At the rSCAN level, the (010) surface of Si2GeN4 in P21/m (5.9 Å film) (remark: doubtful: it includes the strain energy of another functional's geometry) shows a surface formation energy of 2.65 J m⁻². According to PET-OMat-S (machine-learned potential), the (010) surface of MnAlB in C2/m (8.7 Å film) has a surface formation energy of 2.11 J m⁻². According to WC, the intermetallic Sr₂Ni₃(10-10) surface in P-3m1 (slab thickness = 7.0 Å) has a surface formation energy of 1.56 J m⁻². At the HSE level, the (001) surface of VMoRu in P4/nmm (9.2 Å film) (remark: doubtful: it includes the strain energy of another functional's geometry) shows a surface formation energy of 2.04 J m⁻². According to HSE, the intermetallic BaMgAu(101) surface in P4/nmm (slab thickness = 4.0 Å) (remark: doubtful: it includes the strain energy of another functional's geometry) has a surface formation energy of 0.59 J m⁻². At the HSE level, the La₄Te₃S(11-20) surface in R-3m (slab thickness = 8.7 Å) (remark: doubtful: it includes the strain energy of another functional's geometry) shows a surface formation energy of 0.75 J m⁻². At the vdW-DF2 level, the Nb₄SbSe₈(001) surface in F-43m (slab thickness = 5.3 Å) (remark: doubtful: it includes the strain energy of another functional's geometry) shows a surface formation energy of 0.25 J m⁻². At the PET-MAD-S 1.6+D3(BJ) (machine-learned potential) level, the RbK₂H₂F(110) surface in I4/mmm (slab thickness = 11.2 Å) shows a surface formation energy of 0.25 J m⁻². According to HSE, the intermetallic WCr(001) surface in P4/nmm (slab thickness = 18.0 Å) (remark: doubtful: it includes the strain energy of another functional's geometry) has a surface formation energy of 4.38 J m⁻². At the GGA-PBEsol level, a (100) slab of barium hafnium selenide (Ba₂HfSe₄) in I4/mmm (slab thickness = 10.2 Å) shows a surface formation energy of 0.38 J m⁻². According to MACE-MPA-0 (machine-learned potential), the KInGe₂O₆(001) surface in C2/c (slab thickness = 8.2 Å) has a surface formation energy of 0.98 J m⁻². At the HSE level, the (110) surface of BaCuAs in I41md (4.7 Å film) shows a surface formation energy of 0.57 J m⁻². At the PET-OMat-S (machine-learned potential) level, the intermetallic NiAuIn₄(101) surface in P4/mmm (slab thickness = 14.6 Å) shows a surface formation energy of 0.57 J m⁻². At the r²SCAN level, the (101) surface of TaSn2 in I4/mcm (4.3 Å film) (remark: doubtful: the cells may differ in a second way, such as a distortion that only some of them made, so their differences needn't come from the stated change) shows a surface formation energy of 0.96 J m⁻². According to r²SCAN, the InGa₂P₂Sb(010) surface in Cm (slab thickness = 4.1 Å) has a surface formation energy of 0.52 J m⁻². According to r2SCAN+rVV10, the (001) surface of MoCoGe in Pnma (13.9 Å film) has a surface formation energy of 2.72 J m⁻².